Calculated properties

K1 N7 P4 (space group Pmn21, orthorhombic) | r2SCAN shifted to the HSE06 gap | direct-transition absorption onset at α = 1 × 10⁴ cm⁻¹ 5.66 eV | theoretical energy difference ΔE (absorption onset minus band gap) 0.01 eV | direct-transition absorption onset at α = 10 × 10⁴ cm⁻¹ 6.25 eV | direct-transition absorption coefficient α(589 nm) 0.00 per μm | limiting efficiency of a 0.5-micrometre-thick solar cell based on the direct absorption spectrum 0.0 %
C15H11ClO2 (space group P21) | r2SCAN+rVV10 shifted to the HSE06 gap | direct-transition absorption onset at α = 1 × 10⁴ cm⁻¹ 4.95 eV | theoretical energy difference ΔE (absorption onset minus band gap) 0.04 eV | direct-transition absorption onset at α = 10 × 10⁴ cm⁻¹ 5.13 eV | direct-transition absorption coefficient α(589 nm) 0.00 per μm | limiting efficiency of a 0.5-micrometre-thick solar cell based on the direct absorption spectrum 0.0 %
Li5 Mn2 Ni1 O8 (space group C2/m, monoclinic) | r2SCAN+U shifted to the HSE06 gap | direct-transition absorption onset at α = 1 × 10⁴ cm⁻¹ 3.03 eV | theoretical energy difference ΔE (absorption onset minus band gap) 0.33 eV | direct-transition absorption onset at α = 10 × 10⁴ cm⁻¹ 3.21 eV | direct-transition absorption coefficient α(589 nm) 0.00 per μm | limiting efficiency of a 0.5-micrometre-thick solar cell based on the direct absorption spectrum 3.6 %
Fe1 I1 Na2 O6 (space group P21/c, monoclinic) | r2SCAN shifted to the HSE06 gap | direct-transition absorption onset at α = 1 × 10⁴ cm⁻¹ 3.36 eV | theoretical energy difference ΔE (absorption onset minus band gap) 0.38 eV | direct-transition absorption onset at α = 10 × 10⁴ cm⁻¹ 3.61 eV | direct-transition absorption coefficient α(589 nm) 0.00 per μm | limiting efficiency of a 0.5-micrometre-thick solar cell based on the direct absorption spectrum 1.8 %
Li1 Mg1 Rb1 S2 (space group I-4m2, tetragonal) | r2SCAN shifted to the HSE06 gap | direct-transition absorption onset at α = 1 × 10⁴ cm⁻¹ 4.44 eV | theoretical energy difference ΔE (absorption onset minus band gap) 0.21 eV | direct-transition absorption onset at α = 10 × 10⁴ cm⁻¹ 5.35 eV | direct-transition absorption coefficient α(589 nm) 0.00 per μm | limiting efficiency of a 0.5-micrometre-thick solar cell based on the direct absorption spectrum 0.0 %
Hg3OCl2 (space group P-1) | r2SCAN+rVV10 shifted to the HSE06 gap | direct-transition absorption onset at α = 1 × 10⁴ cm⁻¹ 3.07 eV | theoretical energy difference ΔE (absorption onset minus band gap) 0.09 eV | direct-transition absorption onset at α = 10 × 10⁴ cm⁻¹ 3.19 eV | direct-transition absorption coefficient α(589 nm) 0.00 per μm | limiting efficiency of a 0.5-micrometre-thick solar cell based on the direct absorption spectrum 3.6 %
Br6 Mg2 V1 (space group P-31m, trigonal) | r2SCAN+U+rVV10 shifted to the HSE06 gap | direct-transition absorption onset at α = 1 × 10⁴ cm⁻¹ 5.39 eV | theoretical energy difference ΔE (absorption onset minus band gap) 0.99 eV | direct-transition absorption onset at α = 10 × 10⁴ cm⁻¹ 6.12 eV | direct-transition absorption coefficient α(589 nm) 0.00 per μm | limiting efficiency of a 0.5-micrometre-thick solar cell based on the direct absorption spectrum 0.0 %
C12H10MgO5S (space group C2/c, monoclinic) | r2SCAN+rVV10 shifted to the HSE06 gap | direct-transition absorption onset at α = 1 × 10⁴ cm⁻¹ 4.28 eV | theoretical energy difference ΔE (absorption onset minus band gap) 0.11 eV | direct-transition absorption onset at α = 10 × 10⁴ cm⁻¹ 4.30 eV | direct-transition absorption coefficient α(589 nm) 0.00 per μm | limiting efficiency of a 0.5-micrometre-thick solar cell based on the direct absorption spectrum 0.0 %
Ba2 H2 O34 Pd1 S10 (space group P-1, triclinic) | r2SCAN shifted to the HSE06 gap | direct-transition absorption onset at α = 1 × 10⁴ cm⁻¹ 5.02 eV | theoretical energy difference ΔE (absorption onset minus band gap) 1.20 eV | direct-transition absorption onset at α = 10 × 10⁴ cm⁻¹ 5.13 eV | direct-transition absorption coefficient α(589 nm) 0.00 per μm | limiting efficiency of a 0.5-micrometre-thick solar cell based on the direct absorption spectrum 0.0 %
C12H10Cl2HgN4O2 (space group P2/c, monoclinic) | r2SCAN+rVV10 shifted to the HSE06 gap | direct-transition absorption onset at α = 1 × 10⁴ cm⁻¹ 3.88 eV | theoretical energy difference ΔE (absorption onset minus band gap) 0.00 eV | direct-transition absorption onset at α = 10 × 10⁴ cm⁻¹ 3.94 eV | direct-transition absorption coefficient α(589 nm) 0.00 per μm | limiting efficiency of a 0.5-micrometre-thick solar cell based on the direct absorption spectrum 0.1 %
Ag1 F8 H2 Li1 (space group P-1, triclinic) | r2SCAN+rVV10 shifted to the HSE06 gap | direct-transition absorption onset at α = 1 × 10⁴ cm⁻¹ 3.63 eV | theoretical energy difference ΔE (absorption onset minus band gap) 0.15 eV | direct-transition absorption onset at α = 10 × 10⁴ cm⁻¹ 3.90 eV | direct-transition absorption coefficient α(589 nm) 0.00 per μm | limiting efficiency of a 0.5-micrometre-thick solar cell based on the direct absorption spectrum 0.8 %
Ba1 Ca1 Cd1 Cl6 (space group P-31c, trigonal) | r2SCAN+rVV10 shifted to the HSE06 gap | direct-transition absorption onset at α = 1 × 10⁴ cm⁻¹ 6.05 eV | theoretical energy difference ΔE (absorption onset minus band gap) 0.13 eV | direct-transition absorption onset at α = 10 × 10⁴ cm⁻¹ 6.33 eV | direct-transition absorption coefficient α(589 nm) 0.00 per μm | limiting efficiency of a 0.5-micrometre-thick solar cell based on the direct absorption spectrum 0.0 %
Li4AgCrCl8 (space group Cmmm) | r2SCAN+U shifted to the HSE06 gap | direct-transition absorption onset at α = 1 × 10⁴ cm⁻¹ 3.03 eV | theoretical energy difference ΔE (absorption onset minus band gap) 0.08 eV | direct-transition absorption onset at α = 10 × 10⁴ cm⁻¹ 3.21 eV | direct-transition absorption coefficient α(589 nm) 0.00 per μm | limiting efficiency of a 0.5-micrometre-thick solar cell based on the direct absorption spectrum 3.2 %
FrZnCmS3 (space group Cmcm) | r2SCAN+rVV10 shifted to the HSE06 gap | direct-transition absorption onset at α = 1 × 10⁴ cm⁻¹ 3.68 eV | theoretical energy difference ΔE (absorption onset minus band gap) 0.09 eV | direct-transition absorption onset at α = 10 × 10⁴ cm⁻¹ 3.89 eV | direct-transition absorption coefficient α(589 nm) 0.00 per μm | limiting efficiency of a 0.5-micrometre-thick solar cell based on the direct absorption spectrum 0.7 %
FrZnCmSe3 (space group Cmcm) | r2SCAN+rVV10 shifted to the HSE06 gap | direct-transition absorption onset at α = 1 × 10⁴ cm⁻¹ 3.13 eV | theoretical energy difference ΔE (absorption onset minus band gap) 0.17 eV | direct-transition absorption onset at α = 10 × 10⁴ cm⁻¹ 3.46 eV | direct-transition absorption coefficient α(589 nm) 0.00 per μm | limiting efficiency of a 0.5-micrometre-thick solar cell based on the direct absorption spectrum 3.5 %
F10 In3 Tl1 (space group Pmma, orthorhombic) | r2SCAN shifted to the HSE06 gap | direct-transition absorption onset at α = 1 × 10⁴ cm⁻¹ 5.32 eV | theoretical energy difference ΔE (absorption onset minus band gap) 0.33 eV | direct-transition absorption onset at α = 10 × 10⁴ cm⁻¹ 5.75 eV | direct-transition absorption coefficient α(589 nm) 0.00 per μm | limiting efficiency of a 0.5-micrometre-thick solar cell based on the direct absorption spectrum 0.0 %
C7H11N3O (space group P21/m, monoclinic) | r2SCAN+rVV10 shifted to the HSE06 gap | direct-transition absorption onset at α = 1 × 10⁴ cm⁻¹ 5.53 eV | theoretical energy difference ΔE (absorption onset minus band gap) 0.10 eV | direct-transition absorption onset at α = 10 × 10⁴ cm⁻¹ 6.20 eV | direct-transition absorption coefficient α(589 nm) 0.00 per μm | limiting efficiency of a 0.5-micrometre-thick solar cell based on the direct absorption spectrum 0.0 %
Ga4 S7 Sn1 (space group Pc, monoclinic) | r2SCAN shifted to the HSE06 gap | direct-transition absorption onset at α = 1 × 10⁴ cm⁻¹ 3.59 eV | theoretical energy difference ΔE (absorption onset minus band gap) 0.35 eV | direct-transition absorption onset at α = 10 × 10⁴ cm⁻¹ 3.89 eV | direct-transition absorption coefficient α(589 nm) 0.00 per μm | limiting efficiency of a 0.5-micrometre-thick solar cell based on the direct absorption spectrum 0.9 %
RbAsClF3 (space group P-1) | r2SCAN shifted to the HSE06 gap | direct-transition absorption onset at α = 1 × 10⁴ cm⁻¹ 5.93 eV | theoretical energy difference ΔE (absorption onset minus band gap) 0.09 eV | direct-transition absorption onset at α = 10 × 10⁴ cm⁻¹ 5.93 eV | direct-transition absorption coefficient α(589 nm) 0.00 per μm | limiting efficiency of a 0.5-micrometre-thick solar cell based on the direct absorption spectrum 0.0 %
Cl9 S1 Sb1 (space group C2/m, monoclinic) | r2SCAN+rVV10 shifted to the HSE06 gap | direct-transition absorption onset at α = 1 × 10⁴ cm⁻¹ 3.44 eV | theoretical energy difference ΔE (absorption onset minus band gap) 0.49 eV | direct-transition absorption onset at α = 10 × 10⁴ cm⁻¹ 3.97 eV | direct-transition absorption coefficient α(589 nm) 0.00 per μm | limiting efficiency of a 0.5-micrometre-thick solar cell based on the direct absorption spectrum 1.7 %
Cu2 F8 In1 K1 (space group I422, tetragonal) | r2SCAN shifted to the HSE06 gap | direct-transition absorption onset at α = 1 × 10⁴ cm⁻¹ 5.49 eV | theoretical energy difference ΔE (absorption onset minus band gap) 0.03 eV | direct-transition absorption onset at α = 10 × 10⁴ cm⁻¹ 5.70 eV | direct-transition absorption coefficient α(589 nm) 0.00 per μm | limiting efficiency of a 0.5-micrometre-thick solar cell based on the direct absorption spectrum 0.0 %
X2-Sc2SiO5 (space group C2/c, monoclinic) | r2SCAN shifted to the HSE06 gap | direct-transition absorption onset at α = 1 × 10⁴ cm⁻¹ 6.43 eV | theoretical energy difference ΔE (absorption onset minus band gap) 0.01 eV | direct-transition absorption onset at α = 10 × 10⁴ cm⁻¹ 6.77 eV | direct-transition absorption coefficient α(589 nm) 0.00 per μm | limiting efficiency of a 0.5-micrometre-thick solar cell based on the direct absorption spectrum 0.0 %
K2 Np1 O5 Tl1 (space group Immm, orthorhombic) | r2SCAN shifted to the HSE06 gap | direct-transition absorption onset at α = 1 × 10⁴ cm⁻¹ 3.17 eV | theoretical energy difference ΔE (absorption onset minus band gap) 0.42 eV | direct-transition absorption onset at α = 10 × 10⁴ cm⁻¹ 3.95 eV | direct-transition absorption coefficient α(589 nm) 0.00 per μm | limiting efficiency of a 0.5-micrometre-thick solar cell based on the direct absorption spectrum 2.7 %
B4 La1 O12 Y3 (space group R32, rhombohedral) | r2SCAN shifted to the HSE06 gap | direct-transition absorption onset at α = 1 × 10⁴ cm⁻¹ 6.70 eV | theoretical energy difference ΔE (absorption onset minus band gap) 0.24 eV | direct-transition absorption onset at α = 10 × 10⁴ cm⁻¹ 6.98 eV | direct-transition absorption coefficient α(589 nm) 0.00 per μm | limiting efficiency of a 0.5-micrometre-thick solar cell based on the direct absorption spectrum 0.0 %